formula, symmetry, system, method, remark, result
tungsten-containing Σ = 5 (001) twist boundary in face-centred cubic Rh, -, "taking the place of rhodium atoms, 2.77 solute atoms per square nanometre", PBEsol + Landauer transport, the same calculation in r2SCAN missed its lab check on pure metals' clean boundaries; the solute changed the boundary's structure; may not be converged, ΔγGB (specific resistance change from the clean GB) 0.094 fΩ m²; ASR (area-specific resistance) 0.515 fΩ m²; average probability of electron reflection 54.9 %; Landauer conductance per unit cross-sectional area 1.066 ×10¹⁵ S/m²
monoclinic HfO2, P21/c, "S on O's site next to Zr on Hf's site, charge +1, spin 1/2, on the O site with 3 Hf at a mean 2.08 Å, about C1 symmetry, nucleus: Hf with 6 O at 2.06 to 2.18 Å and 1 S at 2.44 Å, 2.44 Å from the atom with the most spin", hybrid DFT (HSE06), this charge is never the stable one, N↑ − N↓ in the atom's Voronoi cell -0.002 electrons; integrated p spin density inside the atomic PAW sphere -0.001 electrons; integrated d spin density inside the atomic PAW sphere -0.003 electrons
a-Al3O3N, -, "reaction Al-N + HCl → Al-Cl + H-N of one molecule with one Al-N bond, attack at Al bearing 2 O and 2 N, at one 1.87 Å bond selected for a low-energy TS, leaving N attached to 4 Al with its other bonds at 82°, 110° and 156° to this one", PBE0-D3(BJ) on r²SCAN+rVV10 geometries, a learned potential made the glass; the molecule falls apart with no barrier, calculated Eg(Γ) of the product cell 5.45 eV
amorphous GaZnO_x (Ga/Zn = 1/5), -, "O atom (bonded to 2 Ga and 1 Zn; 3.05 Å from the defect) at an O vacancy holding one H (charge +1; as H on metal; the missing O was bonded to 1 Ga and 3 Zn; nearest metals Ga at 1.8 Å, Zn at 2.0 Å, Zn at 2.5 Å, Zn at 2.7 Å and Ga at 3.2 Å)", DFT (r2SCAN), such values missed their lab check; a learned potential made the glass, ¹⁷O quadrupole coupling C_Q (eQV_zz/h) 4.71 MHz; EFG asymmetry parameter η 0.64